Calculated properties

With PBE, we obtain for lead zirconate titanate 50/50 (P4mm) (+0.5% uniaxial strain along [110]) (remark: doubtful) a shortest distance from Zr to its first shell of neighbours of 1.960 Å.